With r2SCAN+rVV10, we obtain for Zr2Nb7Se (P4/mmm, tetragonal) a magnetic moment of 0.00 μB per atom.

Calculations on Ba2ZrS4 (I4/mmm, tetragonal) with r2SCANh yield a volume of 28.0 Å³ per atom.

Calculations on VNiB2 (Pmma) with GGA-PBE yield a magnetic moment of 0.00 μB per atom.

Calculations on Ba2AcBiO6 (I4/m, tetragonal) with r²SCAN yield a formation energy of -2.55 eV per atom.

With r²SCAN, we obtain for K3AlH6 (P2_1/c, monoclinic) a density of 1.65 g/cm³ and a cohesive energy of 2.32 eV/atom.

With r²SCAN, we obtain for Sr3Mg2Zn4Ga6 (I4/mmm, tetragonal) a density of 5.13 g/cm³, a cohesive energy of 2.52 eV/atom and a states at Fermi level of 0.378 per eV per atom.

With r2SCAN+rVV10, we obtain for Ag2ScInS4 (P3m1, trigonal) a magnetic moment of 0.00 μB per atom.

Calculations on Li4CrO5 (F-43m) with r2SCAN+U yield a calculated band gap of 1.14 eV.

With r²SCAN, we obtain for Cs2CoBrF3 (P-3m1, trigonal) a magnetic moment of 0.00 μB per atom.

Calculations on ZnMnTi2O6 (R3, rhombohedral) with r2SCAN+U yield a density of 4.88 g/cm³ and an energy above competing phases of 9 meV/atom.

Calculations on BaCu2O2 (Pna2_1, orthorhombic) with r²SCAN yield a calculated band gap of 2.08 eV.

With r2SCAN+D4, we obtain for As2O3 (Cc) a calculated band gap of 4.30 eV. As measured, As2O3 (phase not stated) has a band gap of 4.0 eV (approximate value).